Calculated properties

Task: estimate the DFT-PBEsol result for GeZrO4 (Pmmn) (remark: doubtful: it includes the strain energy of another functional's geometry).
Answer: enthalpy of formation -2.4 eV atom⁻¹

Task: estimate the MACE-MPA-0 (machine-learned potential) result for InGa2AlP4 (P-4m2).
Answer: enthalpy of formation -0.4 eV atom⁻¹

Task: estimate the WC result for rhombohedral In₂PAs (R3m).
Answer: enthalpy of formation -0.2 eV atom⁻¹

Task: estimate the DFT (LDA) result for trigonal Al₂Ni (P3̄m1).
Answer: enthalpy of formation -0.3 eV atom⁻¹

Q: What does SevenNet-l3i5 (machine-learned potential) give for monoclinic HfZrTi₂Si₄ (Pm)?
A: The enthalpy of formation is -0.8 eV atom⁻¹.

Task: estimate the LAK result for InBAs2 (P3m1) (remark: doubtful: it includes the strain energy of another functional's geometry).
Answer: enthalpy of formation 0.2 eV atom⁻¹

Task: estimate the SevenNet-0 (machine-learned potential) result for hexagonal CuInSe₂ (P6₃/mmc).
Answer: enthalpy of formation -0.3 eV atom⁻¹
Experiment gives CuInSe2 (I-42d) a formation enthalpy of -200 kJ/mol.

Task: estimate the DFT-PBE result for stishovite (SiO2) (P42/mnm).
Answer: enthalpy of formation -2.6 eV atom⁻¹
Experiment gives it a formation enthalpy of -874.4 kJ/mol (stishovite, 298 K).

Q: What does SevenNet-0+D3(BJ) (machine-learned potential) give for rhombohedral ZnSnN₂ (R3m)?
A: The enthalpy of formation is 0.0 eV atom⁻¹.

Q: What does DFT-PBE give for monoclinic In₂Ga₂PSbAs₂ (C2)?
A: The enthalpy of formation is -0.2 eV atom⁻¹.

Task: estimate the BLYP result for tetragonal Ca₂SbNbO₆ (P4/mmm).
Answer: enthalpy of formation -2.4 eV atom⁻¹

Task: estimate the DFT-r2SCAN result for tetragonal GaBAs₂ (P4̄m2).
Answer: enthalpy of formation -0.1 eV atom⁻¹

Q: What does DFT (LDA) give for rhombohedral Li₂PtOsO₆ (R3̄) (remark: doubtful: it includes the strain energy of another functional's geometry)?
A: The enthalpy of formation is -1.5 eV atom⁻¹.

Task: estimate the DFT (LDA) result for hexagonal Au₂V₃S₆Te (P6̄2m).
Answer: enthalpy of formation -0.9 eV atom⁻¹

Q: What does DFT (LDA) give for monoclinic Cr₂GaAs (P2₁) (remark: doubtful: it includes the strain energy of another functional's geometry)?
A: The enthalpy of formation is 0.0 eV atom⁻¹.

Task: estimate the DFT-PBEsol result for YAlO3 (R-3c).
Answer: enthalpy of formation -3.5 eV atom⁻¹
Experiment gives YAlO3 (perovskite, Pnma) a formation enthalpy of -1813.4 kJ/mol (298 K).

Task: estimate the PBE+D3(BJ) result for trigonal MoSSe (P3m1).
Answer: enthalpy of formation -0.8 eV atom⁻¹

Task: estimate the DFT (LDA) result for trigonal La₂NAs (P3m1).
Answer: enthalpy of formation -1.1 eV atom⁻¹

Q: What does SevenNet-l3i5 (machine-learned potential) give for monoclinic W₃Ti₄MoSi₈ (Pm)?
A: The enthalpy of formation is -0.5 eV atom⁻¹.

Task: estimate the DFT-PBE result for orthorhombic NbTi₃O₈ (C222).
Answer: enthalpy of formation -3.0 eV atom⁻¹

Q: What does SevenNet-l3i5 (machine-learned potential) give for Ru6PbGe (P-6m2)?
A: The enthalpy of formation is 0.3 eV atom⁻¹.

Q: What does PET-OMAD-S (machine-learned potential) give for monoclinic Pb₂Zn₂Se₃Te (Pm)?
A: The enthalpy of formation is -0.5 eV atom⁻¹.

Q: What does DFT-PBEsol give for anti-Ruddlesden-Popper Sr₄Sb₂O (I4/mmm)?
A: The enthalpy of formation is -1.6 eV atom⁻¹.

Task: estimate the DFT-r2SCAN result for monoclinic Mg₁₀TlCd (C2).
Answer: enthalpy of formation 0.0 eV atom⁻¹